Computed values

[HISS] interstitial Si near the interface of HfO2/SiO2 on Si(001), 1.3 Å into the amorphous HfO2 from interface 2, the first interface of SiO2 with HfO2, bonded to 1 Hf + 3 O at charge +2, bonded to 3 O + 1 Si at charge 0 (remark: one site in one model; one charge is only metastable; includes a wider rearrangement of the stack; its depth differs with its charge; the same calculation in HSE06 missed its lab check): +1/0 trap level above the silicon valence band edge = 1.50 eV
[HSE06] a Si vacancy near the interface of SiO2 on Si(111), 1.9 Å into the Si from interface 1, at a site bonded to 4 Si (remark: one site in one model; a nearby site is lower; a lower state of another sort isn't counted; this method missed its lab check): +1/0 trap level above the silicon valence band edge = 0.17 eV, (+1/0) charge transition level below the CBM of Si = 0.95 eV, (+1/0) charge transition level above the VBM of amorphous SiO2 = 3.67 eV, (+1/0) charge transition level below the CBM of amorphous SiO2 = 3.80 eV
[HISS] a Si vacancy with added 3 H near the interface of HfO2 on Si(001), 3.1 Å into the Si from interface 1, the upper (001) face of Si against HfO2 (remark: one site in one model; the same calculation in HSE06 missed its lab check): +1/0 trap level above the silicon valence band edge = 0.38 eV, 0/-1 trap level above the silicon valence band edge = 1.26 eV